Simulation summary

Compound; Symmetry; Theory; ΔEf [eV per atom]
ordered Sn0.5Si1.5GeN4; Pm, #6; PET-OMAD-S+D3(BJ) (machine-learned potential); -0.66
ordered BeMgS0.5Te1.5; P-4m2, #115; DFT (LDA); -0.64